DFT results

tetragonal ordered In₀.₅Al₀.₅Bi [P4̄m2]; hybrid DFT (HSE06); calculated band gap Eg 0.00 eV